First-principles data

crystal  case  functional  remark  ε(+2/0) relative to the valence band maximum of bixbyite In₂O₃ [eV]
O vacancy near the amorphous-Al₂O₃/bixbyite-In₂O₃(001) interface  0.0 Å from interface 2 in a-Al₂O₃, coordinated by 2 Al and 2 In  DFT (r2SCAN)  one site in one model; one charge is only metastable; the defect moves or rebonds away from this site; includes a wider rearrangement of the stack; not converged with the cell's size; a lower structure may be missing; the same calculation in HSE06 missed its lab check  1.90